Computed values

r2SCAN meta-GGA predicts that Na6SbBi [P-6m2, no. 187] has a K0 of 20 GPa.
In experiments on ZrC (Fm-3m), the bulk modulus is 206 GPa (298 K). revPBE predicts that rock salt zirconium carbide has a K0 of 216 GPa.